First-principles data

compound & case & theory & Al-N Wiberg bond order (bond to the leaving group) & intrinsic atomic orbital charge on the central Al [e] & intrinsic atomic orbital charge on the leaving N [e] \\
\hline
intermediate formed during Al–N scission of the AlN model cluster Al(OH)$_{2}$(H$_{2}$O)-NH$_{2}$ by aqueous H$_{3}$PO$_{4}$ & 3 further explicit waters, etchant at 1 mol/L, a path on which the metal first binds the new group; at this point: with the bond whole and a new group other than water on the metal & ωB97M-V/SMD//B3LYP-D4 & 0.35 & 1.45 & -0.81 \\
TS2 structure for aqueous-phase Al–N scission of Al(NH$_{2}$)$_{2}$(NH$_{3}$)-NHAl(NH$_{2}$)$_{2}$(NH$_{3}$) (a molecular model of AlN) by the HF$_{2}$⁻ anion & 3 further explicit waters, etchant at 1 mol/L, a path on which the metal first binds the new group; at this point: Al-N breaks & ωB97M-V/SMD//B3LYP-D4 & 0.12 & 1.40 & -1.05 \\